Computed values

bare Ir(111), As atom (bonded to 3 H, and to Ir of the surface) of intact adsorbed AsH3, coverage 0.98 per nm² by RPBE ΔSCF on r²SCAN+rVV10 geometries (remark: not checked against measurements; at best metastable, as a reacted form is lower) -> As 3d5/2 BE shift from As with 3 bonded H neighbors in AsH₃ vapor (WF of the adsorbate-free surface added) -0.97 eV
clean Cu(111) surface, As atom (bonded to 3 Cl, and to Cu of the surface) of intact adsorbed AsCl3, coverage 1.14 per nm² by r²SCAN ΔSCF on r²SCAN+rVV10 geometries (remark: not checked against measurements; at best metastable, as a reacted form is lower) -> As 3d5/2 BE shift from As with 3 bonded Cl neighbors in AsCl₃ vapor (WF of the adsorbate-free surface added) -3.49 eV, initial-state As 3d5/2 CLS vs As bonded to 3 Cl in AsCl₃(g), after adding Φ of the adsorbate-free surface 0.11 eV, screening contribution to the As 3d5/2 binding energy shift with respect to As bound to 3 Cl in gaseous AsCl₃, with the work function of the adsorbate-free surface added -3.60 eV
pristine GaAs (110) facet, surface As atom (bonded to 3 Ga, and to Hf of the adsorbate; 0.2 Å below the adsorbate-free surface's top heavy atom; one of 2 alike) beside intact adsorbed HfCl4, coverage 0.74 per nm² by PBEsol ΔSCF on r²SCAN+rVV10 geometries (remark: its lab check passed, but had no case like this) -> XPS chemical shift of As 3d5/2 from the substrate component -0.10 eV
bare RuAl(110), As atom (bonded to 3 H, and to Ru of the surface) of intact adsorbed AsH3, coverage 1.00 per nm² by r²SCAN ΔSCF on r²SCAN+rVV10 geometries (remark: not checked against measurements; at best metastable, as a reacted form is lower) -> As 3d5/2 BE shift from As with 3 bonded H neighbors in AsH₃ vapor (WF of the adsorbate-free surface added) -1.78 eV, initial-state As 3d5/2 CLS vs As bonded to 3 H in AsH₃(g), after adding Φ of the adsorbate-free surface 1.40 eV, screening contribution to the As 3d5/2 binding energy shift with respect to As bound to 3 H in gaseous AsH₃, with the work function of the adsorbate-free surface added -3.18 eV
clean Rh(111) surface, As atom (bonded to 3 H, and to Rh of the surface) of intact adsorbed AsH3, coverage 1.01 per nm² by PBEsol ΔSCF on r²SCAN+rVV10 geometries (remark: not checked against measurements; at best metastable, as a reacted form is lower) -> As 3d5/2 BE shift from As with 3 bonded H neighbors in AsH₃ vapor (WF of the adsorbate-free surface added) -1.25 eV
0.5 ML O(3-fold hollow)/Mo(110)-(2×1), As atom (bonded to 3 H, and to Mo of the surface) of intact adsorbed AsH3, coverage 0.89 per nm² by RPBE ΔSCF on r²SCAN+rVV10 geometries (remark: not checked against measurements; at best metastable, as a reacted form is lower) -> As 3d5/2 BE shift from As with 3 bonded H neighbors in AsH₃ vapor (WF of the adsorbate-free surface added) -1.40 eV